Simulation summary

At the r²SCAN level, Y₄N₃ in I4̄3m (spin-orbit: if heavy) shows a logarithmic mean energy of the phonons that couple in r2SCAN, with any correction for spin-orbit coupling of 31.7 meV and a product of λ and the phonons' mean square energy in r2SCAN, with any correction for spin-orbit coupling of 402 meV².
At the r²SCAN level, Al₃B in R3̄m (spin-orbit: if heavy) shows a logarithmic mean energy of the phonons that couple in r2SCAN, with any correction for spin-orbit coupling of 28.2 meV, a London penetration depth without defects in r2SCAN, with any correction for spin-orbit coupling of 25 nm, a coherence length without defects in r2SCAN, with any correction for spin-orbit coupling of 2417 nm and a product of λ and the phonons' mean square energy in r2SCAN, with any correction for spin-orbit coupling of 518 meV².
According to r²SCAN, ScS in P6₃/mmc (spin-orbit: if heavy) has a logarithmic mean energy of the phonons that couple in r2SCAN, with any correction for spin-orbit coupling of 20.7 meV, a London penetration depth without defects in r2SCAN, with any correction for spin-orbit coupling of 60 nm, a coherence length without defects in r2SCAN, with any correction for spin-orbit coupling of 170 nm, a spread of the superconducting gap over the Fermi surface in r2SCAN, with any correction for spin-orbit coupling of 57 % and a product of λ and the phonons' mean square energy in r2SCAN, with any correction for spin-orbit coupling of 303 meV².
At the r²SCAN level, ZrNbC₂ in R3̄m (spin-orbit: if heavy) shows a logarithmic mean energy of the phonons that couple in r2SCAN, with any correction for spin-orbit coupling of 32.3 meV, a London penetration depth without defects in r2SCAN, with any correction for spin-orbit coupling of 44 nm, a coherence length without defects in r2SCAN, with any correction for spin-orbit coupling of 88 nm, a spread of the superconducting gap over the Fermi surface in r2SCAN, with any correction for spin-orbit coupling of 32 % and a product of λ and the phonons' mean square energy in r2SCAN, with any correction for spin-orbit coupling of 1287 meV².